{"compound": "Sc2PdAl", "space_group": "P4/mmm", "method": "r2SCAN meta-GGA", "bulk modulus [GPa]": 98}
{"compound": "YbCdGe", "space_group": "P-62m, No. 189", "method": "r2SCAN meta-GGA", "bulk modulus [GPa]": 63}
{"compound": "V2SiO7", "space_group": "P63/m, No. 176", "method": "r2SCAN meta-GGA", "bulk modulus [GPa]": 41}
{"compound": "Ca3Au4Si2", "space_group": "C2/m, No. 12", "method": "r2SCAN meta-GGA", "bulk modulus [GPa]": 68}